Calculated properties

Ti$_{2}$HfIr$_{2}$CoGa$_{2}$ [P$\bar{4}$m2, no. 115] by LDA => density of states within about 0.4 eV of the Fermi level 0.755 states/eV per atom
yttrium boride YB$_{6}$ [Pm$\bar{3}$m, no. 221], Pt-for-Y substitution, on 1 of 4 sublattice sites by MACE-MPA-0 (machine-learned potential) => substitution energy 4.95 eV
BaScCuSe3 [Cmcm] by HSE06 => calculated widest gap near the Fermi level 1.491 eV, calculated gap between filled and empty levels 1.491 eV
wolframite-type MgMoO$_{4}$ [P2/c, no. 13], (010) surface, t$_{film}$ = 17.1 Å by mBEEF (remark: doubtful: it includes the strain energy of another functional's geometry) => surface energy 0.46 J/m2
intermetallic Ta$_{7}$Mo [R$\bar{3}$m, no. 166], (11$\bar{2}$0) surface, t$_{film}$ = 11.5 Å by rev-vdW-DF2 (remark: doubtful: it includes the strain energy of another functional's geometry) => surface energy 2.77 J/m2
D023 MgAg$_{3}$, (100) surface, t$_{film}$ = 10.2 Å by r²SCAN+rVV10 (remark: doubtful: it includes the strain energy of another functional's geometry) => surface energy 1.26 J/m2
Mg2LaPd [Cmcm], (100) surface, 10.7 Å film by PET-MAD-S 1.6 (machine-learned potential) => surface energy 1.00 J/m2
zinc molybdenum oxide ZnMoO$_{4}$ [C2/m, no. 12], neutral Mo vacancy (site 2 of 2), 24-atom supercell by vdW-DF-cx => calculated widest gap near the Fermi level 2.587 eV, calculated gap between filled and empty levels 2.587 eV [lab value: undoped ZnMoO4 (wolframite, P2/c): band gap 3.22 eV]